Simulation summary

* AuNi3N in No. 65: r2SCAN V_zz(N) -1.64 ×10²¹ V/m², EFG asymmetry (N) 0.29, modulus of the nitrogen nuclear quadrupole coupling e²Qq/h 0.809 MHz, highest NQR transition frequency for N 0.665 MHz
* Au2Nb2Ta in No. 139: r2SCAN ratio of absorption cross-section to particle volume for a small sphere suspended in water at wavelengths of 400 to 700 nm 11 μm²/μm³, ratio of absorption cross-section to particle volume for a small sphere suspended in water at wavelengths of 700 to 1350 nm 4.3 μm²/μm³
* CuRb2Cl2F4 in No. 139: r2SCAN V_zz(F) 10.2 ×10²¹ V/m², EFG asymmetry (F) 0.19
* Cd2SrCs3Cl9 in No. 164: r²SCAN+rVV10 shifted to the HSE06 gap photon energy at which the direct absorption coefficient reaches 1 μm⁻¹ 4.98 eV, calculated absorption onset energy minus bandgap 0.37 eV, photon energy at which the direct absorption coefficient reaches 10 μm⁻¹ 5.79 eV, absorption coefficient at 589 nm from direct transitions 0.00 per μm, maximum theoretical PV efficiency for a 0.5-micrometer-thick absorber (direct absorption only) 0.0 %
* AuSc4SiN in No. 63: r2SCAN V_zz(Si) -1.32 ×10²¹ V/m², EFG asymmetry (Si) 0.17, V_zz(N) 2.32 ×10²¹ V/m², EFG asymmetry (N) 0.06, modulus of the nitrogen nuclear quadrupole coupling e²Qq/h 1.15 MHz, highest NQR transition frequency for N 0.878 MHz
* Pt3Ca2Ge5 in No. 72: r2SCAN worst-axis resistivity scaling figure of merit ρ_0 × λ 24.5 ×10⁻¹⁶ Ω m²
* AuAg2TlBr6 in No. 1: r²SCAN+rVV10 calculated minimum direct band gap 0.60 eV, calculated E_g^SOC 0.41 eV
* Sn4NiCo in No. 123: r2SCAN shear elastic modulus 47.2 GPa, modulus of elasticity in tension 122 GPa, Poisson's ratio (μ) 0.30, crystal density 8.37 g/cm³, B 101 GPa, universal elastic anisotropy index 0.12
* Hf4SiC2P in No. 187: r2SCAN shear elastic modulus 126 GPa, modulus of elasticity in tension 306 GPa, Poisson's ratio (μ) 0.22, crystal density 10.8 g/cm³, B 178 GPa, universal elastic anisotropy index 0.09
* Cu2Ba4O7 in No. 14: r2SCAN compression modulus 89 GPa
* RuY4Te3 in No. 65: HSE06 calculated E_gap 0.0 eV
* RuSb2Te in No. 71: r²SCAN+rVV10 mean Bader charge on ruthenium atoms -0.36 e, mean Bader charge on antimony atoms 0.15 e, mean Bader charge on tellurium atoms 0.06 e
* AgTeSe3 in No. 12: r²SCAN+rVV10 C11 43.2 GPa, C12 15.4 GPa, C13 28.0 GPa, C22 63.4 GPa, C23 19.5 GPa, C33 66.4 GPa
* Pt3MnSr2Si4 in No. 115: r2SCAN mean Bader charge on strontium atoms 1.39 e, mean Bader charge on manganese atoms 0.56 e, mean Bader charge on platinum atoms -1.69 e, mean Bader charge on silicon atoms 0.43 e
* NbW3P6O24 in No. 1: HSE06 calculated minimum direct band gap 0.52 eV
* UBi3Rb3Se8 in No. 166: r²SCAN+rVV10 hole effective mass m_h* in the (001) plane 10 m₀
* Cd(CH4N2S)2(SCN)2·2H2O in P-1: r²SCAN + SOC spin splitting ΔE_VB 0.00 meV, valence-band linear Rashba/Dresselhaus spin-splitting coefficient 0.00 eV Å, magnitude of the conduction-band spin splitting 0.00 meV, linear spin-splitting coefficient of the conduction band 0.00 eV Å
* RuB in I41md: r2SCAN N_4d(E_F) of Ru in states/(eV·Ru atom) 1.07, N_2p(E_F) of B in states/(eV·B atom) 0.12
* UPtNi2O8 in No. 65: r²SCAN+U V_zz(Ni) -0.59 ×10²¹ V/m², EFG asymmetry (Ni) 0.49, modulus of the nickel nuclear quadrupole coupling e²Qq/h 2.31 MHz, highest NQR transition frequency for Ni 1.20 MHz
* Au2Ag7 in No. 189: r2SCAN number of electrons in occupied 4d states per Ag atom 9.9, occupied Ag 4d band center relative to the Fermi level -4.66 eV, number of electrons in occupied 5d states per Au atom 9.8, occupied Au 5d band center relative to the Fermi level -4.33 eV
* ScPdAl2 in Cmcm: r2SCAN worst-axis resistivity scaling figure of merit ρ_0 × λ 24.8 ×10⁻¹⁶ Ω m²
* TaVWMo in F-43m: r2SCAN imaginary part of the interband dielectric function at 0.5 eV 50, imaginary part of the interband dielectric function at 0.75 eV 27, imaginary part of the interband dielectric function at 1 eV 22, imaginary part of the interband dielectric function at 1.25 eV 26, imaginary part of the interband dielectric function at 1.5 eV 28, imaginary part of the interband dielectric function at 2 eV 27
* tetragonal perovskite TiSnO3 in P4mm: r²SCAN + SOC spin splitting ΔE_VB 0.00 meV, valence-band linear Rashba/Dresselhaus spin-splitting coefficient 0.15 eV Å, magnitude of the conduction-band spin splitting 0.00 meV
* high tridymite (SiO2): r2SCAN C11 242 GPa, C12 132 GPa, C13 99.8 GPa, C33 272 GPa, C44 49.1 GPa